Simulation summary

Compound & Space group & Method & Density ρ [g/cm^3] & Energy above the convex hull of competing phases [meV atom⁻¹] & Crystal binding energy relative to isolated atoms [eV atom⁻¹] \\
\hline
rhombohedral Pb$_3$SrS$_4$ & R$\bar{3}$m & r2SCAN & 6.44 & 13 & 3.87 \\